Simulation summary

compound & space group & system & method & remark & result & measured \\
\hline
hexagonal YAu₂Zn₃ & P6/mmm, no. 191 & on the lattice of YNi2Zn3 & HISS & - & N(E) within ~0.2 eV of E_F 0.304 states/eV per atom & - \\
hexagonal Mn₃Pt & P6₃/mmc, no. 194 & on the lattice of Mn3Pb & HSE06 & - & N(E) within ~0.2 eV of E_F 0.415 states/eV per atom; spin polarization near the Fermi level -45.05 %; highest spin moment of any atom 4.569 μB & unstrained Mn3Pt (Cu3Au type, Pm-3m): ordered moment 3 μB (for Mn, 77 K, atomically ordered) \\
tetragonal CaNb₂Ru₃ & P4/mmm, no. 123 & - & HSE06 & - & N(E) within ~0.2 eV of E_F 0.179 states/eV per atom & - \\
MgZr2Au & P4mm & on the lattice of MgZr2Rh & r2SCAN & - & N(E) within ~0.2 eV of E_F 0.477 states/eV per atom; Fermi-surface average of v_F 4.290 10⁵ m/s; direction-averaged Drude plasma frequency 3.743 eV; ħω_p,ab 3.887 eV; Drude ħω_p (c-axis component) 3.438 eV; (ρλ)_avg over directions 19.68 10⁻¹⁶ Ω m² & - \\
trigonal Ni₂In₃ & P3̄m1, no. 164 & +1.6% uniaxial strain along [11-20], other dimensions held & LDA & - & N(E) within ~0.2 eV of E_F 0.337 states/eV per atom; energy relative to the unstrained structure 2.551 meV/atom; uniaxial stress σ (positive in tension) 2.778 GPa & - \\
monoclinic IrAl & Pm, no. 6 & - & PBEsol & - & N(E) within ~0.2 eV of E_F 0.395 states/eV per atom & - \\
orthorhombic Pt₂NiZn & Cmmm, no. 65 & - & HSE12s & doubtful: the cell isn't fully relaxed & N(E) within ~0.2 eV of E_F 0.290 states/eV per atom; Fermi-surface average of v_F 7.108 10⁵ m/s & - \\
cubic W₃In & Pm3̄n, no. 223 & - & r2SCAN & - & N(E) within ~0.2 eV of E_F 0.415 states/eV per atom & - \\
cubic TiRu₂ & Fd3̄m, no. 227 & - & MS1 & - & N(E) within ~0.2 eV of E_F 1.159 states/eV per atom & - \\
orthorhombic RhPt₂Cu & Pmmm, no. 47 & on the lattice of CoPt2Cu & r2SCAN & - & N(E) within ~0.2 eV of E_F 1.201 states/eV per atom; Fermi-surface average of v_F 2.913 10⁵ m/s & - \\
orthorhombic CuSbSe & Pmn2₁, no. 31 & - & r2SCAN+rVV10 & - & N(E) within ~0.2 eV of E_F 0.331 states/eV per atom & - \\
delta′-niobium(III) nitride & - & +1% biaxial strain in the (11-20) plane, other dimensions held & SCAN & - & N(E) within ~0.2 eV of E_F 0.190 states/eV per atom; Fermi-surface average of v_F 4.310 10⁵ m/s; energy relative to the unstrained structure 4.739 meV/atom; average of the two in-plane principal stresses (tension taken as positive) 7.700 GPa & - \\
ZrSe2 & R-3m & on the lattice of ZrS2 & rVV10 & - & N(E) within ~0.2 eV of E_F 0.139 states/eV per atom & - \\
rhombohedral ZrNb₄ & R3̄m, no. 166 & - & HSE06 & - & N(E) within ~0.2 eV of E_F 1.149 states/eV per atom; Hill shear modulus 32.87 GPa; VRH Young's modulus 92.06 GPa; single-crystal elastic constant C11 197.8 GPa; single-crystal elastic constant C12 145.2 GPa; single-crystal elastic constant C13 127.2 GPa & - \\
hexagonal Zr₄InB₂S & P6̄m2, no. 187 & - & r2SCAN & - & N(E) within ~0.2 eV of E_F 0.434 states/eV per atom & - \\
tetragonal Ti₃Mo₂Al & P4/mmm, no. 123 & - & OFR2 & - & N(E) within ~0.2 eV of E_F 0.981 states/eV per atom & - \\
orthorhombic TcPd₂PtO₆ & Cmmm, no. 65 & - & r2SCAN & - & N(E) within ~0.2 eV of E_F 0.571 states/eV per atom & - \\
orthorhombic YNi₃Al₂ & Cmmm, no. 65 & - & LDA & - & N(E) within ~0.2 eV of E_F 0.766 states/eV per atom & - \\
cubic Mg₂NiAu & Fm3̄m, no. 225 & on the lattice of Mg2NiCu & revTPSS & - & N(E) within ~0.2 eV of E_F 0.396 states/eV per atom; Fermi-surface average of v_F 8.522 10⁵ m/s; highest spin moment of any atom 0.000 μB & - \\
hexagonal WV₃C₄ & P6̄m2, no. 187 & - & r2SCAN & - & N(E) within ~0.2 eV of E_F 0.786 states/eV per atom & - \\
tetragonal LaAg₂GeSi & I4mm, no. 107 & - & LDA & - & N(E) within ~0.2 eV of E_F 0.243 states/eV per atom & - \\
monoclinic W₂V₂CN₃ & Pm, no. 6 & on the lattice of Nb2V2CN3 & r2SCAN+rVV10 & - & N(E) within ~0.2 eV of E_F 0.448 states/eV per atom & - \\
orthorhombic Fe₂Pd₄CuPt & Cmmm, no. 65 & at 4 GPa & AM05 & - & N(E) within ~0.2 eV of E_F 0.706 states/eV per atom; spin polarization near the Fermi level -38.63 %; highest spin moment of any atom 3.182 μB & - \\
tetragonal HfIr₂Ga & I4/mmm, no. 139 & -2.4% biaxial strain in the (001) plane & vdW-DF-cx & - & N(E) within ~0.2 eV of E_F 0.302 states/eV per atom; Fermi-surface average of v_F 7.718 10⁵ m/s; energy relative to the unstrained structure 18.20 meV/atom; average of the two in-plane principal stresses (tension taken as positive) -7.268 GPa & - \\